| Formula | Space group | Case | Method | Remark | Result |
|---|---|---|---|---|---|
| underdense amorphous InGaZnO4 of density 5.53 g/cm³ | - | O atom (neighbours In at 2.03 Å (which has 5 O), In at 2.09 Å (6 O), In at 2.16 Å (4 O); 3.35 Å from the defect) at an O vacancy (charge 0; the missing O was bonded to 3 In and 1 Ga; nearest metals In at 1.7 Å, Ga at 1.8 Å, In at 2.4 Å, In at 2.6 Å and Zn at 3.3 Å) | DFT-r2SCAN | not checked against measurements; a learned potential made the glass; with the core hole its sign may differ | initial-state contribution to the O 1s binding energy shift from the average over O atoms in the defect-free film -0.71 eV; initial-state O 1s core-level shift (CLS) from the same atom's binding energy in the pristine structure -0.32 eV |
| 16-formula-unit rutile TiO2 cell containing 3 Ga in place of Ti and 1 more in interstitial positions | - | lowest arrangement found, stress-free, space group P1, the ideal rutile cell's axes a ≤ b | PBEsol on r²SCAN+rVV10 geometries | this method missed its lab check; the rutile cell can't hold a distortion that may lower it | high-frequency dielectric constant along a 5.99; ion-clamped dielectric constant along b 5.91; ε_∞ (E ∥ c) 7.17 |
| InP | - | N dopant on a P site, charge 0, Td symmetry, local vibrational mode: the only one, 3-fold degenerate | PBEsol at r²SCAN's lattice | - | harmonic mode frequency ω (64-site supercell, Brillouin zone sampled at one point) 430 cm-1 |
| (0001)-oriented α-Al2O3 with its surface hydroxylated to 15.3 bridging OH per nm² | - | surface O atom (bonded to 2 H and 2 Al; donating 3 H bonds to O; level with the adsorbate-free surface's top heavy atom) beside reacted hexafluoroacetylacetone (enol) (split into C5HF6O2 (with no bond to the surface) and H (on O)), coverage 0.73 per nm² | r²SCAN ΔSCF on r²SCAN+rVV10 geometries | its lab check passed, but had no case like this; other products may be lower | O 1s XPS peak position on a binding-energy scale zeroed at the adsorbate-free surface's vacuum level and calibrated with one measured line 537.67 eV; oxygen 1s core-electron binding energy shift (ΔCEBE) from the same level in the substrate 3.43 eV; initial-state contribution to the O 1s core-level shift relative to the substrate peak 2.63 eV; core-hole screening contribution to the O 1s BE shift relative to the substrate signal 0.80 eV |
| a-In–Ga–Zn–O with cation ratio In:Ga:Zn = 1:1:2 | - | O atom (bonded to 4 Zn at 1.93 to 2.10 Å), defect-free, quenched sample 5 | r²SCAN with semicore states | such values missed their lab check; a learned potential made the glass | ¹⁷O C_Q 2.71 MHz |
| interstitial hydrogen in amorphous indium gallium zinc oxide (In:Ga:Zn = 1:1:4) | - | mean over samples | r²SCAN + transition-state theory | a learned potential made the glass; the activation energy is too high, to judge by measurements | log10 D (cm²/s) at 100 °C, q = +1 -16.2; log10 D (cm²/s) at 200 °C, q = +1 -13.1; log10 D (cm²/s) at 300 °C, q = +1 -11.1; log10 D (cm²/s) at 400 °C, q = +1 -9.6 |
| a-In–Ga–Zn–O with cation ratio In:Ga:Zn = 2:1:3 | - | In atom (bonded to 5 O; 3.34 Å from the defect) at interstitial H (charge -1; as H on metal; nearest metals Ga at 1.6 Å, Ga at 2.0 Å, Zn at 2.6 Å, Zn at 3.1 Å and In at 3.3 Å) | HSE06 on r²SCAN geometries | such values missed their lab check, which had only other elements; a learned potential made the glass; usually not the lowest form at this charge | ¹¹⁵In quadrupolar coupling constant C_Q 242 MHz |
| cubic CoSi2 | Fm-3m | free-standing (111) slab, 2.45 nm thick,, 24 atomic layers, both faces Si-terminated and cut 0.77 Å above the next Co layer, 300 K, current along [10-1] | DFT-r2SCAN | not checked against measurements | ballistic conductance per unit width at E − E_F = -0.2 eV 26.1 G₀/nm; ballistic conductance per unit width at E − E_F = -0.1 eV 24.4 G₀/nm; ballistic conductance per unit width at E − E_F = +0.1 eV 23.2 G₀/nm; ballistic conductance per unit width at E − E_F = +0.2 eV 20.9 G₀/nm |
| near-interface Si dangling bond with three Si back-bonds at HfO2/Si(001) | - | 0.6 Å into the Si from interface 1, the upper (001) face of Si against HfO2, total charge +1, reaction: among the atoms of Si-H + H on an anion, a step that breaks Si-H and O-H and forms Si-H and O-H | DFT-r2SCAN | one path at one site in one model; the reactants have a lower arrangement; the same calculation in HSE06 missed its lab check | energy of the initial state with respect to a lone neutral dangling bond, a free H2 molecule and a hole at the Si VBM -1.01 eV |
| amorphous In-Ga-Zn oxide (In:Ga:Zn = 2:1:2) | - | Ga atom (bonded to 4 O at 1.83 to 1.97 Å), defect-free, quenched sample 3 | DFT-r2SCAN | such values missed their lab check; a learned potential made the glass | ⁷¹Ga quadrupolar coupling constant C_Q 26.5 MHz; quadrupolar asymmetry parameter η_Q 0.77 |
| amorphous In-Zn oxide (In:Zn = 1:3) | - | O atom (bonded to 1 In and 3 Zn; 3.71 Å from the defect) at interstitial H (charge -1; as H on metal; nearest metals Zn at 1.7 Å, Zn at 1.8 Å, Zn at 2.5 Å, Zn at 2.6 Å and Zn at 3.0 Å) | HSE06 on r²SCAN geometries | such values missed their lab check; a learned potential made the glass; usually not the lowest form at this charge; includes a lasting rearrangement of the glass | ¹⁷O C_Q 1.91 MHz |
| alpha-quartz SiO2 | - | Zr dopant on a Si site adjacent to a C dopant on a Si site, charge 0, atom: O with 1 C at 1.36 Å and 1 Zr at 1.97 Å, 1.4 Å from the defect | DFT-r2SCAN | - | ground-state Bader charge of O -1.25 e; Bader charge difference Δq of O (defective minus pristine crystal) 0.37 e |
| cubic Al3Sc | Pm-3m | Cu dopant on a Sc site, rich limits set by the pure elements or spontaneous vacancies, ignoring other compounds | DFT-r2SCAN | not checked against measurements | Cu impurity formation energy in the Al-rich limit, referenced to bulk Cu 0.80 eV; Cu impurity formation energy in the Sc-rich limit, referenced to bulk Cu 2.76 eV |
| Mo((CH3)3CN)2 adsorbed on Mo(110) | - | - | rev-vdW-DF2 | a ligand is bound by another atom than usual | largest Mo-H bond length inside the adsorbate 2.17 Å |
| 4H-SiC | P63mc | Li dopant on a C site, on the 2a site with 4 Si neighbours at a mean 1.89 Å | DFT-r2SCAN | the spin is unsure | number of unpaired electrons in the +3 charge state 0.0; number of unpaired electrons in the +2 charge state 1; number of unpaired electrons in the 0 charge state 1; number of unpaired electrons in the -1 charge state 0.0; μ_Li in the PAW sphere at defect charge state q = +2 0.02 Bohr magnetons; μ_Li in the PAW sphere at defect charge state q = 0 0.01 Bohr magnetons |
| interstitial O at the coincidence interface of tetragonal MoSi2(110) with Ti(0001) | - | one solute atom per 0.71 nm², matched at 4:9 surface cells, rotated by 0.1°, Ti strained by 2.8% and 2.5% | DFT-r2SCAN | this method missed its lab check; an idealized interface, with no sites tried inside the Ti; the conductor would break within itself first | Rice-Wang change in cleavage work per impurity atom (negative when embrittling), impurity left on the Ti side of the cleaved interface -1.36 eV; areal change in interface separation energy caused by the solute, solute left on the Ti surface -0.31 J/m2 |
| O-vacancy defect near the interface of an amorphous Al2O3 film on amorphous InGa3Zn2O8 | - | 5.1 Å into the amorphous Al2O3 from interface 2, total charge +1, reaction: H in the O vacancy → the vacancy + H on a nearby anion | HISS + transition-state theory with a kT/h prefactor | one path at one site in one model; not checked against measurements | lg(k_f/s⁻¹), ZPE-corrected, at 125 °C -12.3; lg(k_f/s⁻¹), ZPE-corrected, at 400 °C -1.8 |
| diffusion of subsurface S toward the Al(111) surface | - | 2.0 S atoms/nm², from its most stable site up to 2.15 Å deep to that on the surface | r²SCAN+rVV10 + harmonic transition-state theory on rescaled rev-vdW-DF2 geometries and vibrations | not checked against measurements; a host atom moved far off its site | log10 k (k in s⁻¹) at 200 °C 12.1; log10 k (k in s⁻¹) at 300 °C 12.3; log10 k (k in s⁻¹) at 400 °C 12.4 |
| the reaction H2O* → OH* + H* on Cu(111) | - | - | harmonic transition-state theory on RPBE//rev-vdW-DF2 | - | log10 k_fwd (s⁻¹) at 200 °C -1.0; log10 k_fwd (s⁻¹) at 300 °C 1.3; log10 k_fwd (s⁻¹) at 400 °C 3.0; log10 of the backward rate constant in site⁻¹ s⁻¹ at 300 °C and unit coverages 5.0; log10 of the reactive sticking probability at 300 °C -13.8 |
| gas-phase reaction ZrF(NMe2)3 → Zr(NMe2)3 + F | - | - | a collision-limit estimate on ωB97M-V//PBE0-D3(BJ) | not checked against measurements | upper-bound log10 k(p→∞) at 200 °C, with k in s⁻¹ -56.3; upper-bound log10 k(p→∞) at 300 °C, with k in s⁻¹ -43.5; upper-bound log10 k(p→∞) at 400 °C, with k in s⁻¹ -34.5 |
| a shorted capacitor of polar (Pca21) Hf0.5Zr0.5O2 (001) between Mo(110) electrodes | - | 6 cation planes thick, ordered alloy, bcc Mo strained to fit the film, abrupt single-domain model, polarization counted from cubic fluorite, at the interface that the polarization points away from | r²SCAN+rVV10 | not checked against measurements | distance along the interface normal from the film's last cations to the 1st electrode layer 2.78 Å; buckling of the interfacial electrode plane 0.27 Å; Bader charge summed over the near half of the electrode, per interface area 3.03 e/nm²; average atoms-in-molecules (AIM) charge q(O) of the film's outermost oxygen -1.24 e; signed distance from the film's outermost cation plane to its outermost oxygen atom (outward positive) 1.47 Å |
| AlN (wurtzite), Lu content 25% of cation sites | - | stress-free, one quasi-random Al36Lu12N48 cell, single domain | DFT (LDA) | not checked against measurements | C11 305 GPa; C12 145 GPa; C13 130 GPa; C33 249 GPa; C44 93 GPa |
| near-interface Si DB (back bonds to 2 Si + 1 O) in HfO2/SiO2/Si(001) model 2 | - | 0.5 Å into the Si from interface 1, the upper (001) face of Si against SiO2, total charge 0, reaction: Si• + H2 → Si-H + H | LC-ωPBE | one path at one site in one model; the released atom ends up bonded, not free; the same calculation in HSE06 missed its lab check | energy barrier from the initial state to the transition state 1.16 eV; E_a,rev 2.26 eV; ΔE = E_final − E_initial -1.10 eV |
| Ru (0001), bare | - | reaction Hf(MeCp)2Me(OMe) → Hf(MeCp)2(OMe)* + Me* (Hf(MeCp)2Me(OMe) = methoxo(methyl)bis(methylcyclopentadienyl)hafnium) at a full inhibitor layer of butanethiol (bound by BuSH → C4H9S* + ½ H2; 5.7 per nm²), 1.57 nm² cell, gas at 10 Pa | transition-state theory on optB88-vdW//r²SCAN+rVV10 | not checked against measurements; a surface atom is drawn up, over an unknown barrier; from a constrained structure, not a true saddle; the inhibitors move aside, over an unknown barrier; with estimated vibrations | Arrhenius activation energy of the reaction from the adsorbed state at 250 °C 6.34 eV; log10 of the first-order rate constant for reaction of the adsorbed species, in s⁻¹, at 250 °C -50.7; log10 of the reactive sticking probability at 250 °C -62.6 |
| *HN(CH3)2 → *N(CH3)2 + *H on the Al/Co-terminated CoAl(110) facet | - | - | RPBE//rev-vdW-DF2 | - | forward barrier E_a,fwd, referenced to the adsorbed reactant 1.17 eV; apparent activation barrier, referenced to the gas-phase reactant 0.90 eV |
| the reaction H2* + Cl* → HCl* + H* on Al-terminated RuAl(100) | - | - | harmonic transition-state theory on optB88-vdW//rev-vdW-DF2 | the same calculation in rev-vdW-DF2 missed its lab check on barriers; probably too high; only an estimate, as no saddle converged | log10 of the forward reaction rate per site in s⁻¹ at unit coverages and 200 °C -5.4; log10 of the forward reaction rate per site in s⁻¹ at unit coverages and 300 °C -2.5; log10 of the forward reaction rate per site in s⁻¹ at unit coverages and 400 °C -0.5 |
| the gas-phase reaction Rh(EtCp)(CO)2 → Rh(CO)2 + EtCp | - | - | a collision-limit estimate on ωB97M-V//PBE0-D3(BJ) | not checked against measurements; unsure, as CCSD(T) disagrees | upper-bound log10 k(p→∞) at 200 °C, with k in s⁻¹ -19.5; upper-bound log10 k(p→∞) at 300 °C, with k in s⁻¹ -12.4; upper-bound log10 k(p→∞) at 400 °C, with k in s⁻¹ -7.5 |
| aqueous Ti-O scission with the HF/H3O⁺ pair as the etchant (Ti(OH)2F-OTi(OH)3 cluster for TiO2) | - | 3 further explicit waters, etchant at 1 mol/L, its parts already together, a path on which the metal first binds the new group | ωB97M-V/SMD//B3LYP-D4 | this method missed its lab check; the change with temperature is unreliable; the metal has fewer neighbors than in many solids, so may react far more easily than its film; the metal may hold too few waters; ωB97M-V's barriers on metals are below measured ones; forms with a further bridge, which can be much lower, were left out | activation free energy at 80 °C (largest rise from the reactants or any earlier minimum) 63.3 kJ mol⁻¹; log10 of the Eyring rate constant per bond (s⁻¹) at 80 °C and 1 M preassociated etchant 3.5 |
| surface reaction HCO_ads → CO_ads + H_ads on single-crystal Co(0001) | - | - | r²SCAN+rVV10//rev-vdW-DF2 | not checked against measurements | Δ_rE for separately adsorbed species -1.00 eV |
| tetragonal ScCu2Si2 | I4/mmm | (110) top surface, current in that plane and perpendicular to [1-10], single crystal with fully diffuse surfaces | r²SCAN + a Boltzmann size-effect model | not checked against measurements; its bulk resistivity comes from a calculation that missed its lab check | electrical resistivity at T = 295 K for a square cross-section interconnect line with 5 nm width 48.9 μΩ cm; electrical resistivity at T = 295 K for a square cross-section interconnect line with 10 nm width 29.4 μΩ cm; electrical resistivity at T = 295 K for a square cross-section interconnect line with 20 nm width 19.6 μΩ cm |
| gaseous RhHCl2 | - | name: dichlorohydridorhodium | PBE0-D3(BJ)//ωB97X-D3(BJ) | not checked against measurements; a ground state's spin is unsure | ionisation energy (vertical) 9.82 eV; adiabatic ionisation energy to the rearranged cation 8.87 eV; vertical electron affinity 3.22 eV; EA (adiabatic) 3.34 eV |
| adsorbed BCl3 on the Si0.5Ge0.5(100)-2×1 surface with singly Cl-terminated dimers (one Cl per dimer atom) | - | coverage 0.82 per nm², intact | rev-vdW-DF2//r²SCAN+rVV10 | not checked against measurements; one random arrangement of the alloy | electronic adsorption energy ΔE_ads, exothermic negative -0.23 eV |